First-principles data

PtSi4C4Sn (R3m) was studied in LDA, where its theoretical smallest direct gap equals 0.557 eV.
Within PBE, an atomically thin sheet of Cu₂S₂Se₂W (ε_biax = +0.8% in plane) is found to have a hole mass (harmonic mean over directions) of 0.531 m_e.